Computed values

The band of the antisymmetric Hf-O stretch of O bonded to C and Hf (one mode per cell) at the reacting site after the step O-Hf(OMe)3* → O-HfH(OMe)2* + H2C=O (earlier: Hf(OMe)4 monomer binds at O-H and loses OMe as MeOH) on SiO2(101) (α-cristobalite, 4.9 single silanols/nm²) (1.6 nm² cell) was studied in rev-vdW-DF2 (remark: not checked against measurements; the product may have lower forms; less sure, as it couples to atoms that were held), where its IR band intensity per simulation cell (electric field along the surface normal) equals 2.8 km/mol.